formula & theory & remark & result & experiment \\
\hline
V$_2$H on top of 6H-SiC(0001) & r²SCAN with HSE06 band edges & this method failed its lab check & Schottky barrier Φ$_n$ 0.70 eV; Schottky barrier Φ$_p$ 2.21 eV & - \\
Er$_3$Si$_5$ on top of Si(110), with interfacial Be & r²SCAN with HSE06 band edges & this method failed its lab check; 4f levels left out & Schottky barrier Φ$_n$ 0.34 eV; Schottky barrier Φ$_p$ 0.78 eV & - \\
In(101)/Ta$_2$O$_5$(100) (B-type pentoxide structure) & r²SCAN+rVV10 with HSE06 band edges & - & Schottky barrier Φ$_n$ 0.40 eV & - \\
Pm$\bar{3}$n Cr$_3$Si(110) on top of P2$_1$/m HfSe$_3$(001) & r²SCAN+rVV10 with HSE06 band edges & this method failed a lab check: a barrier's change between two metals on one substrate & Schottky barrier Φ$_n$ 0.01 eV; Schottky barrier Φ$_p$ 0.81 eV & - \\
Ag(001)/Ga$_2$O$_3$(0001) (corundum structure) & r²SCAN+rVV10 with HSE06 band edges & - & Schottky barrier Φ$_n$ 1.47 eV & - \\
RuAl(110)/MoO$_3$(100) (molybdite structure) & r²SCAN+rVV10 with HSE06 band edges & - & Schottky barrier Φ$_n$ 0.37 eV & - \\
ErZn12 on AlGaN2(0001) & r²SCAN with HSE06 band edges & this method failed its lab check; 4f levels left out & Schottky barrier Φ$_n$ 1.91 eV; Schottky barrier Φ$_p$ 2.27 eV & - \\
Pt(001)/Ga$_2$O$_3$(010) (β-gallia structure) & r²SCAN+rVV10 with HSE06 band edges & - & Schottky barrier Φ$_n$ 1.65 eV & Pt on Ga2O3 (β): Schottky barrier for electrons = 1.04 eV (single crystal, (-201) face, 298 K, Pt/Au contact on bulk substrate, ideality factor 1.28, current-voltage) \\
amorphous Si0.9B0.1O1.95 on SiGe & r²SCAN with hybrid band edges & a learned potential made the glass; this method failed its lab check & conduction band offset (Si$_{0.9}$B$_{0.1}$O$_{1.95}$ relative to SiGe) 3.906 eV; valence band offset (hole barrier) 5.233 eV & - \\
Pm$\bar{3}$m YPt$_3$(100) on top of R3m KNO$_3$(11$\bar{2}$0) & r²SCAN+rVV10 with HSE06 band edges & this method failed a lab check: a barrier's change between two metals on one substrate & Schottky barrier Φ$_n$ 0.57 eV; Schottky barrier Φ$_p$ 4.48 eV & - \\
Fm$\bar{3}$m Rh$_2$P(111) on top of Pnma GeSe(100) & r²SCAN+rVV10 with HSE06 band edges & this method failed a lab check: a barrier's change between two metals on one substrate & Schottky barrier Φ$_n$ 0.75 eV; Schottky barrier Φ$_p$ 0.59 eV & - \\
Im$\bar{3}$m Cr(100) on top of I4/mcm KN$_3$(001) & r²SCAN+rVV10 with HSE06 band edges & this method failed a lab check: a barrier's change between two metals on one substrate & Schottky barrier Φ$_n$ 2.41 eV; Schottky barrier Φ$_p$ 3.11 eV & - \\